Computed values

At the PET-OMAD-S (machine-learned potential) level, neutral antisite Cu on the Si sublattice in ZnCu2SiSe4 in I-4 (32-atom cell, chemical potentials of the pure elements) shows an E_f of 1.41 eV. According to LDA+SOC, neutral antisite Sn on the Si sublattice (site 1 of 2) in SnSi2Ge3 in P3m1 (24-atom cell, chemical potentials of the pure elements) (remark: doubtful: it includes the strain energy of another functional's geometry) has an E_f of -0.03 eV. At the SevenNet-0 (machine-learned potential) level, a neutral P-site vacancy (next to 2 Nb and 4 Ta) in ordered Ta0.5Nb0.5P in Imm2 (36-atom cell, chemical potentials of the pure elements) shows an E_f of 2.95 eV. According to PBEsol, a neutral Si-on-Ge antisite in Si2GeC in P-4m2 (32-atom cell, from the pure elements) has an E_f of -0.22 eV. At the r2SCAN level, a neutral interstitial B atom in Hg3Li in P63/mmc (+1.2% biaxial (0001) strain, 24-atom supercell, Hg-rich conditions) (remark: doubtful) shows an E_f of 2.69 eV. At the r2SCAN level, the neutral Al self-interstitial in ordered Ga0.5Al0.5N in P3m1 ((0001) biaxial strain ε = +2%, 32-atom cell, relative to the pure elements) shows an E_f of 7.56 eV. According to SCAN, a neutral Mo vacancy in PtMoSe3Te in P3m1 (24-atom cell, from the pure elements) (remark: doubtful: it includes the strain energy of another functional's geometry) has an E_f of 3.55 eV. At the PBE level, a neutral Re-site vacancy in Re2C in P63/mmc (C-rich case, periodic cell with 24 atoms) shows an E_f of 4.38 eV. At the rSCAN level, the neutral Co self-interstitial in BiCo4Zr4Sb3 in P-43m (24-atom cell, chemical potentials of the pure elements) (remark: doubtful: it includes the strain energy of another functional's geometry) shows an E_f of 1.65 eV. At the PBEsol level, a neutral B-site vacancy (site 1 of 3) in LaBN2 in P-1 (24-atom cell, chemical potentials of the pure elements) shows an E_f of 5.61 eV. According to PET-OMat-S (machine-learned potential), a neutral In-site vacancy in AlInCTe in R3m (28-atom cell, chemical potentials of the pure elements) has an E_f of 0.17 eV. According to PBE, a neutral Li vacancy in zabuyelite (Li2CO3) in C2/c (36-atom cell, from the pure elements) has an E_f of 4.72 eV. According to SevenNet-0 (machine-learned potential), a neutral N-site vacancy (site 1 of 2) in orthorhombic MgSiN2 (32-atom cell, chemical potentials of the pure elements) has an E_f of 5.78 eV. According to PBE, a neutral Ag vacancy in rock-salt AgCl in Fm-3m (32-atom cell, Ag-rich) (remark: doubtful: it includes the strain energy of another functional's geometry) has an E_f of 0.04 eV. According to LDA, a neutral Se vacancy (next to 1 Se and 1 Te) in TeSe in P2 (24-atom cell, Se-rich) (remark: doubtful) has an E_f of 1.03 eV. At the r2SCAN level, a neutral O-site vacancy in rutile-type CrO2 (Cr-rich case, periodic cell with 24 atoms) shows an E_f of -0.59 eV. According to LDA, a neutral Cs-site vacancy in CsCl in Cmmm (-3% biaxial (110) strain, 32-atom supercell, Cl-rich conditions) has an E_f of 0.71 eV. At the LDA level, a neutral In-site vacancy in rhombohedral In2O3 (O-rich case, periodic cell with 30 atoms) (remark: doubtful: it includes the strain energy of another functional's geometry) shows an E_f of 4.63 eV. At the r2SCAN level, a neutral Pt-site vacancy (next to 6 Te) in PtSTe in P-3m1 (24-atom cell, chemical potentials of the pure elements) (remark: doubtful: it includes the strain energy of another functional's geometry) shows an E_f of 1.56 eV. According to PBEsol, a neutral P vacancy in Al2NP in P3m1 (36-atom cell, from the pure elements) has an E_f of 1.36 eV. According to r2SCAN+D3(BJ), a neutral Ge-on-Si antisite (site 1 of 2) in SnSi7Ge8 in I-4m2 (32-atom cell, from the pure elements) (remark: doubtful: it includes the strain energy of another functional's geometry) has an E_f of -0.04 eV. At the optB88-vdW level, neutral antisite Zr on the Ti sublattice in ZrTi2S6 in P-3m1 (36-atom cell, chemical potentials of the pure elements) (remark: doubtful: it includes the strain energy of another functional's geometry) shows an E_f of -0.70 eV. At the r2SCAN level, a neutral P-site vacancy (site 1 of 3) in AlGa5P3As3 in Pm (24-atom cell, chemical potentials of the pure elements) shows an E_f of 3.50 eV. At the SevenNet-0 (machine-learned potential) level, a neutral Hg-site vacancy in ordered Mg0.75Hg0.25O in Cmmm (32-atom cell, chemical potentials of the pure elements) shows an E_f of 0.64 eV. At the r2SCAN level, neutral antisite Mo on the W sublattice in MoW2C3 in P-6m2 (24-atom cell, chemical potentials of the pure elements) shows an E_f of 0.00 eV. According to r2SCAN+D3(BJ), a neutral S interstitial in Mo2SSe3 in P3m1 (24-atom cell, from the pure elements) has an E_f of 2.32 eV. At the LDA level, neutral antisite Al on the In sublattice in ordered Al0.75In0.25Sb in P-43m (32-atom cell, chemical potentials of the pure elements) (remark: doubtful) shows an E_f of -0.22 eV. At the RPBE level, a neutral Pt-site vacancy in cubic Bi2Pt (Bi-rich case, periodic cell with 24 atoms) (remark: doubtful: it includes the strain energy of another functional's geometry) shows an E_f of 0.64 eV. At the PBE level, a neutral N-site vacancy (next to 2 Ge and 1 Si) in ordered Ge1.5Si1.5N4 in P-6 (28-atom cell, chemical potentials of the pure elements) (remark: doubtful: it includes the strain energy of another functional's geometry) shows an E_f of 3.15 eV. At the r2SCAN level, a neutral interstitial H atom in SiO2 in P1 (Si-rich case, periodic cell with 24 atoms) shows an E_f of 2.27 eV. At the PBE level, a neutral Si-site vacancy (site 1 of 7) in ordered Sn0.125Si0.875 in P3m1 (Sn-rich case, periodic cell with 32 atoms) (remark: doubtful: it includes the strain energy of another functional's geometry) shows an E_f of 3.16 eV. According to PBEsol, a neutral Se-site vacancy (site 4 of 4) in Cd3SSe2 in P3m1 (36-atom cell, chemical potentials of the pure elements) has an E_f of 2.68 eV.